Simulation summary

Compound, Symmetry, Method, Result
Sc2FeZn3, R-3m, DFT-r2SCAN, magnetic moment on the scandium atom -0.20 μB; magnetic moment on the iron atom 2.76 μB
Hf4Fe2Bi5, P2/m, r2SCAN+rVV10, DOS at the Fermi level (SOC included) 0.53 per eV per atom
Mg₅Ca, "P6/mmm, #191", DFT-r2SCAN, interband part of Im ε(ω) at a photon energy of 0.5 eV 51; interband part of Im ε(ω) at a photon energy of 0.75 eV 37; interband part of Im ε(ω) at a photon energy of 1 eV 50; interband part of Im ε(ω) at a photon energy of 1.25 eV 32; interband part of Im ε(ω) at a photon energy of 1.5 eV 28; interband part of Im ε(ω) at a photon energy of 2 eV 14
C30H34N8O8, P-1, r2SCAN+rVV10, energy above the hull (EAH) 207 meV atom⁻¹; cohesive energy Ec 4.89 eV/atom; ρ 1.47 g/cm³
Mg3ZnIn12, P4/mmm, DFT-r2SCAN, absorption cross section per unit volume of a small sphere in water from 400 to 700 nm 3.2 μm²/μm³; absorption cross section per unit volume of a small sphere in water from 700 to 1350 nm 0.75 μm²/μm³
RhLiRbF₆, "P312, #149", DFT-r2SCAN, magnetization M 0.11 μ_B/atom
C₁₂H₁₀N₆, "P1̄, #2", r2SCAN+rVV10, mean Bader atomic volume of carbon 9.7 Å3; mean Bader atomic volume of hydrogen 5.7 Å3; mean Bader atomic volume of nitrogen 14.5 Å3
TlPbBiCl6, P-31c, r2SCAN+rVV10, magnitude of e²qQ/h at the Bi site 23.6 MHz; highest NQR transition frequency for Bi 3.93 MHz; electric field gradient (EFG) Vzz at chlorine nuclei -7.63 ×10²¹ V/m²; η of the EFG at Cl 0.92; magnitude of e²qQ/h at the Cl site 15.1 MHz; highest NQR transition frequency for Cl 8.54 MHz